| Formula | Space group | System | Method | Remark | Equilibrium activation energy of diffusion by W vacancies, from its most stable site (W-rich) [eV] | Equilibrium activation energy of diffusion by W vacancies, from its most stable site (C-rich) [eV] |
|---|---|---|---|---|---|---|
| WC | P-6m2 | dissolved Sn, rich limits set by the pure elements or spontaneous vacancies, ignoring other compounds | RPBE on r2SCAN geometries | the same calculation in r2SCAN missed its lab check | 9.24 | 8.83 |